At the rev-vdW-DF2 level, monoclinic Tl$_{4}$SI$_{2}$ (C2/m) shows a crystal density of 7.29 g cm⁻³.

Measurements on CaB2O4 (calciborite, Pccn) find a density of 2.88 g/cm³ (measured specific gravity). According to r2SCAN, orthorhombic calcium metaborate (Ama2) has a crystal density of 3.32 g cm⁻³, a ΔE vs. competing phases of 44 meV atom⁻¹ and an atomisation energy per atom of 6.58 eV per atom.

According to r2SCAN+U, rhombohedral Ca$_{2}$FeSbO$_{6}$ (R3) has a crystal density of 4.98 g cm⁻³ and a ΔE vs. competing phases of 23 meV atom⁻¹.

At the PBE level, ErB3O6 (P21) shows a crystal density of 5.71 g cm⁻³.

At the r2SCAN level, ReCoNi2 (Pmmn) (no spin) shows a crystal density of 13.38 g cm⁻³, an atomisation energy per atom of 5.31 eV per atom and an electronic density of states at the Fermi level N(E$_{F}$) of 0.80 per eV per atom.

At the r2SCAN+rVV10 level, monoclinic ordered MoSe$_{0.5}$S$_{1.5}$ (P2$_{1}$/m) shows a crystal density of 5.41 g cm⁻³, a ΔE vs. competing phases of 3 meV atom⁻¹ and an atomisation energy per atom of 4.92 eV per atom.

According to r2SCAN+D4, HIO (Pnma) has a crystal density of 3.71 g cm⁻³ and a ΔE vs. competing phases of 103 meV atom⁻¹.

According to r2SCAN+U, triclinic Cr$_{3}$F$_{7}$ (P$\bar{1}$) has a crystal density of 3.06 g cm⁻³ and a ΔE vs. competing phases of 60 meV atom⁻¹.

At the PBEsol level, PaNiP (P63/mmc) shows a crystal density of 10.88 g cm⁻³ and an electronic density of states at the Fermi level N(E$_{F}$) of 0.40 per eV per atom.

According to r2SCAN+U, Li3MnF6 (C2/m) has a crystal density of 3.23 g cm⁻³ and a ΔE vs. competing phases of 58 meV atom⁻¹.

At the r2SCAN level, monoclinic Na$_{2}$ZnGeO$_{4}$ (Pc) shows a crystal density of 3.89 g cm⁻³, a ΔE vs. competing phases of -20 meV atom⁻¹ and an atomisation energy per atom of 4.25 eV per atom.

At the r2SCAN+rVV10 level, tetragonal Cs$_{2}$LiAgCl$_{6}$ (I4/mmm) shows a crystal density of 3.64 g cm⁻³, a ΔE vs. competing phases of 37 meV atom⁻¹ and an atomisation energy per atom of 3.02 eV per atom.

According to r2SCAN, LaAu5O8 (I-4) has a crystal density of 10.78 g cm⁻³, a ΔE vs. competing phases of 36 meV atom⁻¹ and an atomisation energy per atom of 3.92 eV per atom.

According to r2SCAN+rVV10, trigonal TlAu$_{3}$Se$_{2}$ (P$\bar{3}$m1) has a crystal density of 10.10 g cm⁻³, a ΔE vs. competing phases of 103 meV atom⁻¹ and an atomisation energy per atom of 3.31 eV per atom.

At the r2SCAN+rVV10 level, rhombohedral K$_{6}$Mg$_{5}$(CO$_{3}$)$_{8}$ (R$\bar{3}$m) shows a crystal density of 2.77 g cm⁻³, a ΔE vs. competing phases of 41 meV atom⁻¹ and an atomisation energy per atom of 5.47 eV per atom.

According to r2SCAN, Zr2Fe3Ni (R-3m) has a crystal density of 7.80 g cm⁻³, a ΔE vs. competing phases of 50 meV atom⁻¹, an atomisation energy per atom of 5.22 eV per atom and an electronic density of states at the Fermi level N(E$_{F}$) of 0.65 per eV per atom.

At the r2SCAN level, monoclinic Ba$_{2}$FeO$_{4}$ (C2/m) shows a crystal density of 5.80 g cm⁻³ and an atomisation energy per atom of 5.21 eV per atom.

At the r2SCAN+U+rVV10 level, Rb2FeCl4 (I4/mmm) shows a crystal density of 3.10 g cm⁻³ and a ΔE vs. competing phases of -8 meV atom⁻¹.

At the r2SCAN+rVV10 level, tetragonal LaSnI (P4/nmm) shows a crystal density of 6.61 g cm⁻³, an atomisation energy per atom of 4.31 eV per atom and an electronic density of states at the Fermi level N(E$_{F}$) of 0.217 per eV per atom.

According to r2SCAN, cubic GaMo$_{4}$S$_{8}$ (F$\bar{4}$3m) has a crystal density of 5.02 g cm⁻³, a ΔE vs. competing phases of -11 meV atom⁻¹ and an atomisation energy per atom of 4.68 eV per atom.

At the r2SCAN+rVV10 level, hexagonal IrSCl (P6$_{3}$mc) shows a crystal density of 7.44 g cm⁻³, a ΔE vs. competing phases of 44 meV atom⁻¹ and an atomisation energy per atom of 4.58 eV per atom.

Measurements on K2PdBr4 (P4/mmm) find a density of 3.559 g/cm³. At the optB86b-vdW level, tetragonal potassium tetrabromopalladate(II) (P4/mmm) shows a crystal density of 3.65 g cm⁻³ and a ΔE vs. competing phases of -15 meV atom⁻¹.

At the PBE level, tetragonal LiF$_{3}$ (I$\bar{4}$m2) (spin polarization neglected) shows a crystal density of 1.73 g cm⁻³ and an atomisation energy per atom of 2.69 eV per atom.

According to r2SCAN, Co2MnAl (Fm-3m) has a crystal density of 7.31 g cm⁻³, an atomisation energy per atom of 4.42 eV per atom and an electronic density of states at the Fermi level N(E$_{F}$) of 0.41 per eV per atom.

Experimentally, CuAlO2 (R-3m) has a density of 5.06 g/cm³ (delafossite). According to r2SCAN, delafossite CuAlO2 (R-3m) has a crystal density of 5.14 g cm⁻³, a ΔE vs. competing phases of -30 meV atom⁻¹ and an atomisation energy per atom of 5.58 eV per atom.

Measurements on KDyO2 (R-3m) find a density of 5.95 g/cm³ (α-NaFeO2 type, powder, directly measured, not X-ray density). At the HSE06 level, KDyO2 (R-3m) shows a crystal density of 6.04 g cm⁻³ and a ΔE vs. competing phases of -137 meV atom⁻¹.

According to r2SCAN+rVV10, monoclinic BaIn$_{2}$SiS$_{6}$ (Cc) has a crystal density of 3.91 g cm⁻³, a ΔE vs. competing phases of 13 meV atom⁻¹ and an atomisation energy per atom of 4.24 eV per atom.

According to r2SCAN, trigonal Cs$_{2}$RuRhH$_{6}$ (P$\bar{3}$m1) has a crystal density of 4.57 g cm⁻³, an atomisation energy per atom of 2.90 eV per atom and an electronic density of states at the Fermi level N(E$_{F}$) of 0.09 per eV per atom.

According to r2SCAN, Ba2ZrReO6 (P-6m2) has a crystal density of 7.27 g cm⁻³, a ΔE vs. competing phases of 82 meV atom⁻¹ and an atomisation energy per atom of 6.32 eV per atom.

At the r2SCAN level, Ba2RhO4 (I4/mmm) shows a crystal density of 6.86 g cm⁻³, an atomisation energy per atom of 5.13 eV per atom and an electronic density of states at the Fermi level N(E$_{F}$) of 0.40 per eV per atom.

At the PBE level, Ba6EuS7 (R-3) shows a crystal density of 4.44 g cm⁻³, a ΔE vs. competing phases of 19 meV atom⁻¹, an atomisation energy per atom of 4.59 eV per atom and an electronic density of states at the Fermi level N(E$_{F}$) of 0.34 per eV per atom.

At the r2SCAN+rVV10 level, orthorhombic Cs$_{2}$PtP$_{2}$ (Cmcm) shows a crystal density of 5.57 g cm⁻³, a ΔE vs. competing phases of -17 meV atom⁻¹ and an atomisation energy per atom of 3.64 eV per atom.